crystal, space group, case, functional, remark, density of states within about 0.2 eV of the Fermi level [states/eV per atom]
(11-20) CCrMoN surface, "P3m1, #156", 4.2 Å film, GGA-PBE, doubtful, 0.622